Computed values

Q: What does the Boltzmann equation for a metal (on r²SCAN's electron-phonon coupling, with PBEsol's spin-orbit correction) give for Ba$_{2}$IrZn (R3m)?
A: The electronic mean free path ℓ at T = 300 K from r²SCAN, with any spin–orbit coupling correction included is 4.4 nm, the intrinsic (phonon-limited) resistivity ρ$_{e}$-ph at T = 300 K (r²SCAN plus SOC correction, if any) is 57.46 μΩ-cm, the r2SCAN square-wire resistivity ρ (w = 8 nm, T = 300 K, any SOC correction included) is 69.4 μΩ-cm, the Drude relaxation time at 300 K is 10.4 fs, the maximum-to-minimum directional resistivity ratio from r2SCAN with any spin-orbit coupling correction is 1.03 and the electrical resistivity due to phonon scattering at 300 K in the direction of highest conductivity (r²SCAN plus any spin-orbit coupling correction) is 56.47 μΩ-cm.

Task: estimate the r2SCAN result for a Cu$_{3}$SbSe$_{4}$(1 0 2) slab (I$\bar{4}$2m).
Answer: surface formation energy 0.29 J/m²

Q: What does G0W0@r²SCAN, with spin-orbit coupling where it matters, averaged at 300 K, over all directions give for ScInTe$_{3}$ (Cmc2$_{1}$)?
A: The direction-averaged hole mass from G0W0 is 0.497 m_e.

Q: What does G0W0@r²SCAN give for Ti$_{3}$GeO$_{8}$ (Immm)?
A: The calculated minimum direct gap minus fundamental gap from G0W0, excluding exciton binding is 0.00 eV.

Q: What does HSE06+D3 give for SiAs2Te4 (R-3m)?
A: The crystallographic density D$_{x}$ is 6.48 g/cm³ and the decomposition energy (negative if stable) is 86 meV/atom.

Q: What does HSE06 give for LiTl(CN)$_{4}$ (P$\bar{4}$3m)?
A: The volume per atom is 23.7 Å^3/atom.

Task: estimate the r2SCAN result for the (011) surface of Zr3NiC (Cmcm) (no spin).
Answer: surface formation energy 1.88 J/m²

Q: What does r2SCAN give for Sc$_{2}$CoZn (P4/mmm)?
A: The crystallographic density D$_{x}$ is 5.19 g/cm³, the decomposition energy (negative if stable) is -7 meV/atom, the cohesive energy (E$_{coh}$) is 3.94 eV atom⁻¹ and the electronic DOS g(E$_{F}$) is 0.51 per eV per atom.

Q: What does r2SCAN give for Li$_{2}$TcF$_{6}$ (P4$_{2}$/mnm)?
A: The crystallographic density D$_{x}$ is 3.81 g/cm³ and the cohesive energy (E$_{coh}$) is 4.47 eV atom⁻¹.

Task: estimate the r²SCAN with the coupling to phonons result for ZnZr$_{6}$N$_{4}$ (Cmcm).
Answer: electronic heat capacity coefficient γ$_{el}$ (r2SCAN functional) 12.23 mJ/(mol K²)

Q: What does r²SCAN, with independent particles give for Mn$_{6}$AlSi (P4/mmm)?
A: The k$_{film}$(365 nm) is 2.78 and the film n at 365 nm is 2.68.

Task: estimate the r²SCANh result for ZnAlAsS (R3m) (remark: without LO-TO splitting).
Answer: highest optical phonon frequency at Γ 413 1/cm